RbKSrCr2O8 [R3m, No. 160], (0001) in-plane biaxial strain of +1.5%; r2SCAN; atomic volume 15.8 Å³/atom
ZrMnGe [I4/mmm], +0.75% uniaxial strain along [001]; PBEsol; atomic volume 15.9 Å³/atom
NbRu4Al3 [Cmmm, No. 65], (100) in-plane biaxial strain of +0.8%; r2SCAN; atomic volume 14.1 Å³/atom
Pd4CdO8 [R-3m, No. 166]; r2SCAN; atomic volume 13.8 Å³/atom